The Sb<sub>i</sub><sup>×</sup> defect in Bi<sub>2</sub>Ca<sub>3</sub>Sb [P-31m] (supercell size: 36 atoms, reference: pure elements) was studied in DFT (LDA) (remark: doubtful: it includes the strain energy of another functional's geometry), where its formation energy equals 0.4 eV.

The P<sub>Al</sub><sup>×</sup> defect (site 2 of 2) in Al<sub>3</sub>Ga<sub>2</sub>InP<sub>6</sub> [P-4m2] (supercell size: 24 atoms, reference: pure elements) was studied in r2SCAN+D3(BJ)-ATM, where its formation energy equals 3.4 eV.

Within DFT-r2SCAN, a neutral Mg-on-Ru antisite in MgRu2Ge2 [P4/mbm] (30-atom cell, from the pure elements) is found to have a formation energy of 1.1 eV.

The Ag<sub>i</sub><sup>×</sup> defect in AgCr<sub>2</sub>S<sub>4</sub> [I4<sub>1</sub>/amd] (supercell size: 28 atoms, reference: pure elements) was studied in DFT-PBEsol, where its formation energy equals 1.3 eV.

Within DFT-PBEsol, the V<sub>B</sub><sup>×</sup> defect in AgBGeO<sub>4</sub> [I-4] (supercell size: 28 atoms, reference: pure elements) is found to have a formation energy of 7.1 eV.

Within SevenNet-l3i5 (machine-learned potential), a neutral Ni vacancy (10-fold site) in LaNi6Cu6 [C2/m] (26-atom cell, from the pure elements) is found to have a formation energy of 1.3 eV.

Within PET-OMat-S (machine-learned potential), the V<sub>P</sub><sup>×</sup> defect (site 2 of 2) in ordered GaP<sub>0.375</sub>As<sub>0.625</sub> [P2] (supercell size: 32 atoms, reference: pure elements) is found to have a formation energy of 3.1 eV.

The V<sub>O</sub><sup>×</sup> defect (site 12 of 12) in Bi<sub>3</sub>Fe<sub>3</sub>O<sub>12</sub>PbTi [P1] (supercell size: 40 atoms, reference: pure elements) was studied in DFT-PBEsol (remark: not the ground state), where its formation energy equals 3.5 eV.

The V<sub>Zr</sub><sup>×</sup> defect in Co<sub>4</sub>P<sub>2</sub>Zr [P4<sub>2</sub>/mnm] (supercell size: 28 atoms, reference: pure elements) was studied in BEEF-vdW (remark: doubtful: it includes the strain energy of another functional's geometry), where its formation energy equals 3.5 eV.

Within DFT-r2SCAN, the V<sub>Se</sub><sup>×</sup> defect (site 2 of 2) in Cd<sub>4</sub>MgSe<sub>2</sub>Te<sub>3</sub> [Cm] (supercell size: 30 atoms, reference: pure elements) is found to have a formation energy of 3.2 eV.

A neutral As vacancy (site 2 of 3) in In6P2As3Sb [C2] (36-atom cell, from the pure elements) was studied in DFT-r2SCAN, where its formation energy equals 2.8 eV.

The Mn<sub>Cu</sub><sup>×</sup> defect (site 1 of 2) in AuCu<sub>6</sub>Mn [P-6m2] (supercell size: 24 atoms, reference: pure elements) was studied in r2SCAN+rVV10 (remark: not the ground state), where its formation energy equals 0.0 eV.

Within PET-OMat-S (machine-learned potential), the Te<sub>i</sub><sup>×</sup> defect in Bi<sub>2</sub>GeSb<sub>2</sub>Te<sub>7</sub> [P-3m1] (supercell size: 36 atoms, reference: pure elements) (remark: doubtful: it includes the strain energy of another functional's geometry) is found to have a formation energy of 1.7 eV.

The In<sub>Rh</sub><sup>×</sup> defect in Ag<sub>2</sub>InRh [P4/mmm] (supercell size: 32 atoms, reference: pure elements) was studied in DFT-PBEsol, where its formation energy equals 1.4 eV.

Within DFT (LDA), the Cs<sub>i</sub><sup>×</sup> defect in Cs<sub>2</sub>F<sub>6</sub>Hg [Fm-3m] (supercell size: 36 atoms, reference: pure elements) (remark: doubtful: it includes the strain energy of another functional's geometry) is found to have a formation energy of -6.2 eV.

The V<sub>Sc</sub><sup>×</sup> defect in CSc<sub>3</sub>Si [Pm-3m] (supercell size: 40 atoms, reference: pure elements) was studied in DFT-PBEsol, where its formation energy equals 2.8 eV.